Calculated properties

1. monoclinic NiP$_4$ (space group P2$_1$/c, no. 14): the RPA on formation and cohesion (on r²SCAN's orbitals) RPA atomization energy per atom 3.72 eV atom⁻¹, formation energy E$_f$ at the RPA level -0.20 eV atom⁻¹